1. monoclinic Fe3CoNi6 [P2_1/m], (0 1 0) surface plane, 4.0 Å thin film: hybrid DFT (HSE06) density of states N(E) averaged over approximately EF ± 0.2 eV 0.270 states/eV per atom, degree of spin polarisation around EF -27.82 %, maximum local spin moment 3.449 Bohr magnetons
2. orthorhombic WRh3 [Pmmn]: r²SCAN+D3(BJ)+SOC density of states N(E) averaged over approximately EF ± 0.2 eV 0.805 states/eV per atom
3. orthorhombic LaAuZn2 [Cmcm], (0 0 1) surface plane, 13.5 Å thin film: BEEF-vdW density of states N(E) averaged over approximately EF ± 0.2 eV 0.745 states/eV per atom
4. Zr2NbIn [P4/mmm], (110) surface, 5.0 Å film: HSE12s+SOC density of states N(E) averaged over approximately EF ± 0.2 eV 1.040 states/eV per atom
5. monoclinic Sr2AgAl [P2_1/m], (0 1 0) surface plane, 11.6 Å thin film: vdW-DF3-opt2 density of states N(E) averaged over approximately EF ± 0.2 eV 0.741 states/eV per atom
6. orthorhombic CoGe [Pnma], (1 0 0) surface plane, 5.4 Å thin film: BEEF-vdW density of states N(E) averaged over approximately EF ± 0.2 eV 0.947 states/eV per atom, degree of spin polarisation around EF -41.08 %, maximum local spin moment 1.244 Bohr magnetons
7. rhombohedral Sc4RhInGa2 [R-3m], (10-10) surface plane, 6.8 Å thin film: hybrid DFT (HSE06) density of states N(E) averaged over approximately EF ± 0.2 eV 0.462 states/eV per atom
8. hexagonal MgIn2P2 [P6_3/mmc], (10-10) surface plane, 10.2 Å thin film: DFT (LDA) density of states N(E) averaged over approximately EF ± 0.2 eV 0.620 states/eV per atom
9. Hf4TaN4 [I4/m]: WC density of states N(E) averaged over approximately EF ± 0.2 eV 0.296 states/eV per atom
10. Co3AuSn2 [P-3m1], (10-10) surface, 14.9 Å film: DFT (r2SCAN) density of states N(E) averaged over approximately EF ± 0.2 eV 0.532 states/eV per atom, degree of spin polarisation around EF -36.50 %, maximum local spin moment 1.971 Bohr magnetons
11. HfTi2Te6 [P-31m], sheet, 1 layer: HISS (remark: doubtful) density of states N(E) averaged over approximately EF ± 0.2 eV 0.225 states/eV per atom
12. cubic RuRhAl2 [Fm-3m]: HSEsol density of states N(E) averaged over approximately EF ± 0.2 eV 0.206 states/eV per atom, mean carrier speed at the Fermi energy 10.99 10⁵ m/s